First-principles data

Calculations on a Ti substitutional on Mg neighboring an interstitial H atom in magnesium monoxide (charge 0, spin 1/2, about Cs symmetry, nucleus: O with 5 Mg at 2.11 to 2.14 Å and 1 Ti at 2.15 Å, 2.15 Å from the atom with the most spin, mean of 2 alike) with HSE06 hybrid DFT yield an isotropic ¹⁷O hyperfine coupling a of 1.39 MHz, an axial ¹⁷O hyperfine coupling b (A∥ = a + 2b) of -1.56 MHz, a quadrupole coupling eQVzz/h of ¹⁷O of -0.62 MHz, a field-gradient asymmetry η of 0.87 and a net spin on the atom (in its Voronoi cell) of 0.011 electrons.
With DD-PBE0 on HSE06 geometries, we obtain for a Ca substitutional on Y neighboring a Hf substitutional on Y in cubic yttrium sesquioxide in Ia-3 (charge -1, spin 1/2, on the Y site with 6 O at a mean 2.28 Å and the Y site with 6 O at a mean 2.28 Å, about C1 symmetry, nucleus: O with 4 Y at 2.21 to 2.28 Å, 4.16 Å from the atom with the most spin) an isotropic ¹⁷O hyperfine coupling a of -14.7 MHz, an axial ¹⁷O hyperfine coupling b (A∥ = a + 2b) of -3.33 MHz, a quadrupole coupling eQVzz/h of ¹⁷O of -0.86 MHz and a net spin on the atom (in its Voronoi cell) of 0.064 electrons.
With DD-PBE0 on HSE06 geometries, we obtain for Ca on Al's site next to Si on Al's site in alpha-Al2O3 in R-3c (charge -1, spin 1/2, about C1 symmetry, nucleus: O with 3 Al at 1.79 to 1.93 Å, 2.29 Å from the atom with the most spin) (remark: this charge is never the stable one) an isotropic ¹⁷O hyperfine coupling a of -128 MHz, an axial ¹⁷O hyperfine coupling b (A∥ = a + 2b) of -15.6 MHz, a quadrupole coupling eQVzz/h of ¹⁷O of 2.54 MHz and a net spin on the atom (in its Voronoi cell) of 0.109 electrons.
With DD-PBE0 on HSE06 geometries, we obtain for a Be substitutional on Ga neighboring a Zr substitutional on Ga in monoclinic gallium sesquioxide (charge +1, spin 1/2, on the Ga site with 4 O at a mean 1.84 Å and the Ga site with 6 O at a mean 2.00 Å, about C1 symmetry, nucleus: O with 1 Be at 1.87 Å and 2 Ga at 2.11 Å, with the most spin) an isotropic ¹⁷O hyperfine coupling a of -54.1 MHz, an axial ¹⁷O hyperfine coupling b (A∥ = a + 2b) of -134 MHz, a quadrupole coupling eQVzz/h of ¹⁷O of -14.4 MHz and a net spin on the atom (in its Voronoi cell) of 0.921 electrons.